[r2SCAN] Mg3Nb2N5 in C2/m: formation energy = -1.2 eV/atom